{"formula": "filled skutterudite As₁₂Fe₄La", "sg": "Im-3", "xc": "r²SCAN", "bulk modulus [GPa]": 123}